Computed values

| Crystal | Space group | Case | Functional | Remark | Result |
|---|---|---|---|---|---|
| Cu(111) with an adatom | - | reaction Cu* + CH3COOH(g) → Cu(CH3COO)* + 0.5 H2(g) at the added Cu atom (originally bonded to 3 Cu), 1.37 nm² cell | r2SCAN+rVV10 | not checked against measurements | reaction energy of the ligand uptake step -1.21 eV |
| slab model of the antipolar orthorhombic Pbca ZrO₂ (100) surface (free-standing, 5 cation layers) | - | indices defined for lattice constants 10.1, 5.3, 5.1 Å, nothing adsorbed | r2SCAN+rVV10 | not checked against measurements; it may have no barrier to the lower form; only metastable | average cation Bader charge in cation layer 1 (counted from the surface with the higher vacuum level) 2.58 e; average cation Bader charge in cation layer 2 (counted from the surface with the higher vacuum level) 2.67 e; average cation Bader charge in cation layer 3 (counted from the surface with the higher vacuum level) 2.67 e; average cation Bader charge in cation layer 4 (counted from the surface with the higher vacuum level) 2.67 e; average cation Bader charge in cation layer 5 (counted from the surface with the higher vacuum level) 2.60 e |
| beta-silicon nitride | P6₃/m | interstitial Si, ground-state configuration in each charge state | HSE06 | not checked against measurements | change in charged-state formation energy at EF = VBM, q = +2, hydrostatic ΔV/V = -1.5% 100 meV; change in charged-state formation energy at EF = VBM, q = +2, hydrostatic ΔV/V = +1.5% -99 meV; change in defect formation energy at -2% biaxial strain in the (001) plane for charge state +2, with the Fermi level at the VBM 417 meV; change in defect formation energy at +2% biaxial strain in the (001) plane for charge state +2, with the Fermi level at the VBM -385 meV; E_form(ε = -1%) − E_form(ε = 0), uniaxial σ ∥ [100], q = +2, EF = EV, lowest-energy orientation 55 meV; E_form(ε = +1%) − E_form(ε = 0), uniaxial σ ∥ [100], q = +2, EF = EV, lowest-energy orientation -69 meV |
| InMe3 adsorbed on Si(100)-(2×1), with one H on each dimer atom | - | adsorbed as the whole molecule, 0.85 per square nanometre | r2SCAN+rVV10 | not checked against measurements; at best metastable, as a reacted form is lower in r2SCAN+rVV10 | adsorption energy E_ads (negative = exothermic) -0.50 eV |
| HI* + F* -> HF* + I* step on the Rh(111) slab | - | - | harmonic transition-state theory on RPBE//rev-vdW-DF2 | no saddle, as the path falls straight to the products | base-10 logarithm of the per-site reverse rate constant in s⁻¹ at 300 °C and unit coverages -4.1 |
| melt-quenched amorphous InGaZnO₄ (quench rate 3 K/ps) | - | In atom (bonded to 5 O; to 6 O without the defect; 2.75 Å from the defect) at interstitial H (charge -1; as a hydroxyl; nearest metals Ga at 2.4 Å, Ga at 2.4 Å, In at 2.6 Å, In at 2.7 Å and In at 2.9 Å) | r²SCAN | such values missed their lab check, which had only other elements; a learned potential made the glass; metals trap two of the electrons, and in HSE06 such forms are almost never as stable as charge +1 | C_Q(¹¹⁵In) 382 MHz; EFG asymmetry parameter η 0.17 |
| alpha-quartz SiO2 | P3221 | Cu on Si's site, charge -1, spin 1, about C2 symmetry, nucleus: Si with 4 O at 1.60 to 1.62 Å, 5.91 Å from the atom with the most spin, mean of 2 alike | PBEsol on HSE06 geometries | - | Voronoi spin population of the atom 0.001 electrons |
| cubic Al (aluminum) | Fm-3m | interstitial N paired with Cu substituting for Al, 4.36 Å pair in a 108-site cell, 1 host atom common to both first shells, N–Al coordination number 4 | RPBE on rescaled r2SCAN geometries | not checked against measurements; takes r2SCAN's k-mesh correction, which is too large for this functional; may not be converged with the k-mesh | Eb (positive if bound) 0.026 eV |
| gas-phase reaction Si(CH3)3(N(C(CH3)(NCH(CH3)2))(CH(CH3)2)) → Si(CH3)3(N(C(CH3)(NH))(CH(CH3)2)) + CH3CHCH2 | - | - | PBE0-D3(BJ) | not checked against measurements; a species has a lower, rearranged form | ΔH_298K of reaction 84.5 kJ/mol; ΔS_rxn (298 K, 1 bar) 186 J/(mol K) |
| tetragonal HfO₂:Ce (P42/nmc, Ce at 25% of cations) | - | zero pressure, one Hf₂₄Ce₈O₆₄ SQS | r2SCAN+rVV10 | this method missed its lab check; the tetragonal cell is distorted, and is tetragonal only on average; the cell is held, and may deform if free; linear only in small fields; functionals disagree widely | ⟨ε^S⟩, static relative permittivity 62.8; lowest principal static dielectric constant at constant strain 23.2; intermediate principal clamped static permittivity ε^S 75.4; highest principal static relative permittivity at constant strain 89.8 |
| freestanding HfO₂ membrane with (111) faces and 5 cation layers, derived from the centrosymmetric Pbcn polymorph | - | hkl for a 4.9 × 5.7 × 5.2 Å cell, adsorbate-free, in-plane cell optimized, areas quoted as cleaved | one-shot HSE06 on r2SCAN+rVV10 orbitals and geometries | not checked against measurements; the film left that phase as it relaxed, and what it became depends on the search | surface excess energy per unit area relative to the parent crystal, averaged over both sides 1.085 J m⁻²; relative energy ΔE referenced to monoclinic P21/c bulk 391.4 meV per cation |
| amorphous Ga-Zn oxide (Ga:Zn = 2:1) | - | Ga atom (bonded to 4 O; to 5 O without the defect; 2.34 Å from the defect) at an O vacancy holding two H (charge +2; as one H on metal and a hydroxyl; the missing O was bonded to 3 Ga; nearest metals Ga at 1.6 Å, Ga at 2.0 Å, Ga at 2.3 Å, Zn at 3.1 Å and Ga at 3.2 Å) | r²SCAN | not checked against measurements; a learned potential made the glass; without the cell's charged background, about 0.2 eV higher per unit of positive charge; with the core hole its sign may differ | initial-state gallium 1s core-electron binding energy minus its mean value in the film without defects 0.77 eV; initial-state Ga 1s core-level binding energy shift relative to the same atom in the defect-free structure 0.79 eV |
| cubic GaSb (gallium antimonide) | F-43m | glide on (111) with slip vector 1/2[1-10], shuffle-type slip, both in-plane axes shortened by 2% | PBEsol on r2SCAN geometries | not checked against measurements | unstable stacking fault energy γ_usf with in-plane relaxation also allowed 713 mJ/m² |
| amorphous In-Ga-Zn oxide (In:Ga:Zn = 2:3:1) | - | Ga atom (neighbours O at 1.84, 1.85, 1.89 and 1.92 Å; nearest metal Zn at 3.03 Å; 4.39 Å from the defect) at an O vacancy (charge +1; the missing O was bonded to 1 In and 2 Ga; nearest metals Ga at 1.8 Å, Ga at 2.0 Å, In at 2.3 Å, Ga at 3.4 Å and Zn at 3.6 Å) | LAK on r2SCAN geometries | not checked against measurements; a learned potential made the glass; the isotropic part lacks core polarization; this form is never the stable one in HSE06 | a_iso for ⁶⁹Ga 76.9 MHz; principal hyperfine parameter Aii(⁶⁹Ga), smallest by absolute value 74.2 MHz; ⁶⁹Ga hyperfine coupling Ayy (intermediate-magnitude principal value) 74.4 MHz; largest-magnitude ⁶⁹Ga A-tensor principal component 82.1 MHz |
| bare ruthenium(0001) | - | reaction Ru(PhEt)(Et-chd) → Ru(PhEt)* + Et-chd* (Ru(PhEt)(Et-chd) = (1-ethyl-1,4-cyclohexadiene)(ethylbenzene)ruthenium) at a full inhibitor layer of trimethoxy(propyl)silane (bound by Si(nPr)(OMe)3 → SiC6H15O3* + ½ H2; 1.9 per nm²), less one molecule per cell,, 1.57 nm² surface unit cell, gas-phase pressure of 10 Pa | transition-state theory on rev-vdW-DF2//r2SCAN+rVV10 | not checked against measurements; an upper limit; with estimated vibrations | lg of the reactive collision probability at the surface at 250 °C 0.0 |
| dissociation step *Co(CH₂CHCH₂)(CO)₃ → *Co(CO)₃ + *CH₂CHCH₂ on the (110) facet of CoAl terminated by both Al and Co | - | - | r2SCAN+rVV10//rev-vdW-DF2 | this method puts whole depositions too far uphill; the slab's lower magnetic state isn't used | ΔEr (each adsorbed species calculated separately) -3.22 eV |
| gaseous RuOCl4 | - | name: tetrachlorooxoruthenium | ωB97M-V//ωB97X-D3(BJ) | - | Cl 3p contribution to the orbital from which the electron is removed in vertical ionisation 100 %; root-mean-square radius of the orbital emptied on vertical ionisation 2.4 angstrom |
| the asymmetric 60° grain boundary (0 -1 3)/(3 -2 3) in D023 Al3Zr | - | - | r²SCAN | - | radius of the largest empty sphere, measured to the nearest nucleus 2.37 angstrom |
| alpha-Al2O3 | R-3c | N on O's site, charge +5, N relaxed off the site, like an interstitial beside a vacancy, no free-carrier scattering, averaged over directions | HSE06 (partly with r2SCAN force constants) + T-matrix and Boltzmann transport | the same calculation in r2SCAN missed its lab check on dopants that give free carriers; the defect's scattering is probably a little low | defect concentration at which κ_latt(300 K) is 10% below its defect-free value 1.6e+19 per cm³; defect concentration at which κ_latt(300 K) is 50% below its defect-free value 2.4e+20 per cm³ |
| Ti-doped polar orthorhombic ZrO₂ (Pca2₁) with Ti on 6.25% of cation sites | - | film orientation (001), biaxial strain +1%, one Zr₃₀Ti₂O₆₄ SQS, switching path: uniform, polar ↔ spacer layer swap | r2SCAN+rVV10 | not checked against measurements; the path passes a structure below both polar states | energy barrier for polarization reversal 18.9 meV per formula unit |
| reaction Ti(NH3)Cp2* → Ti(NH3)(Cp)* + (Cp)* on N/Ti-terminated TiN(100) | - | - | RPBE//rev-vdW-DF2 | DFT didn't follow the whole path | activation barrier relative to the adsorbed reactant 0.24 eV |
| TiF₄(ads) + AlH₃(ads) → AlH₃F(ads) + TiF₃(ads) on Al-terminated γ-TiAl(110) | - | - | r2SCAN+rVV10//rev-vdW-DF2 | this method puts whole depositions too far uphill; a bond is so stretched that an adsorbate may be little more than its pieces; the energy of spin polarization is rev-vdW-DF2's; the slab's lower magnetic state isn't used | ΔEr (each adsorbed species calculated separately) 0.19 eV |
| reaction Ta((CH3)3CNH)(NH)* → Ta((CH3)3CNH)N* + H* on N-terminated ε-TaN(10-11) | - | - | optB88-vdW//rev-vdW-DF2 | the same calculation in rev-vdW-DF2 missed its lab check | activation barrier relative to the adsorbed reactant 0.87 eV |
| clean (001) surface of C54-TiSi₂ | - | reaction Hf(NMe2)4 → C8H23HfN4* + H* (by C-H scission; Hf(NMe2)4 = tetrakis(dimethylamido)hafnium) at a full inhibitor layer of acetylacetone (enol) (bound by Hacac → C5H7O2* + H*; 2.6 per nm²), 1.57 nm² surface unit cell | rev-vdW-DF2//r2SCAN+rVV10 | not checked against measurements; the slab has a lower form | energy of the transition state with respect to the separated reactants 1.20 eV; Ea from the adsorbed state 1.70 eV; change in transition-state energy on inhibition, inhibited minus uninhibited, most favourable site on each surface 3.45 eV |